First-principles data

We ran r²SCAN on tetragonal YPd5Sn in #123 and found that its plasma frequency is 4.02 eV, its root-mean-square Fermi velocity is 7.91 ×10⁵ m/s, its ρλ is 24.7 ×10⁻¹⁶ Ω m², its lowest free-carrier plasma energy is 3.79 eV, its Drude plasma energy (maximum over directions) is 4.14 eV and its resistivity × MFP along the best axis is 23.8 ×10⁻¹⁶ Ω m².

We ran r²SCAN on monoclinic Ba5CaAu3 in #10 and found that its plasma frequency is 1.87 eV, its root-mean-square Fermi velocity is 2.86 ×10⁵ m/s, its ρλ is 43.3 ×10⁻¹⁶ Ω m², its lowest free-carrier plasma energy is 1.50 eV, its Drude plasma energy (maximum over directions) is 2.10 eV and its resistivity × MFP along the best axis is 36.0 ×10⁻¹⁶ Ω m².

We ran r²SCAN on trigonal MoNiP8 in #163 and found that its plasma frequency is 1.36 eV, its root-mean-square Fermi velocity is 2.78 ×10⁵ m/s, its ρλ is 83.7 ×10⁻¹⁶ Ω m², its lowest free-carrier plasma energy is 1.16 eV, its Drude plasma energy (maximum over directions) is 1.70 eV and its resistivity × MFP along the best axis is 60.8 ×10⁻¹⁶ Ω m².

We ran r²SCAN on orthorhombic Y3Ag4Sn4 in #71 and found that its plasma frequency is 2.97 eV, its root-mean-square Fermi velocity is 6.28 ×10⁵ m/s, its ρλ is 37.7 ×10⁻¹⁶ Ω m², its lowest free-carrier plasma energy is 2.15 eV, its Drude plasma energy (maximum over directions) is 3.68 eV and its resistivity × MFP along the best axis is 27.0 ×10⁻¹⁶ Ω m².

We ran r²SCAN on rhombohedral ZrAgZn17 in #160 and found that its plasma frequency is 3.49 eV, its root-mean-square Fermi velocity is 5.59 ×10⁵ m/s, its ρλ is 24.8 ×10⁻¹⁶ Ω m², its lowest free-carrier plasma energy is 3.20 eV, its Drude plasma energy (maximum over directions) is 4.01 eV and its resistivity × MFP along the best axis is 19.3 ×10⁻¹⁶ Ω m².

We ran r²SCAN on Ta3MnRu4 in Pmmm and found that its plasma frequency is 3.25 eV, its root-mean-square Fermi velocity is 3.97 ×10⁵ m/s, its ρλ is 20.7 ×10⁻¹⁶ Ω m², its lowest free-carrier plasma energy is 1.72 eV, its Drude plasma energy (maximum over directions) is 4.01 eV and its resistivity × MFP along the best axis is 13.5 ×10⁻¹⁶ Ω m².

We ran r²SCAN on cubic Ni2TiGe in #225 and found that its plasma frequency is 3.77 eV, its root-mean-square Fermi velocity is 3.59 ×10⁵ m/s and its ρλ is 12.6 ×10⁻¹⁶ Ω m².

When hexagonal SrMg2In3 in #194 is calculated with r²SCAN, the plasma frequency is 4.21 eV, the root-mean-square Fermi velocity is 6.21 ×10⁵ m/s, the ρλ is 19.0 ×10⁻¹⁶ Ω m², the lowest free-carrier plasma energy is 3.00 eV, the Drude plasma energy (maximum over directions) is 4.70 eV and the resistivity × MFP along the best axis is 15.6 ×10⁻¹⁶ Ω m².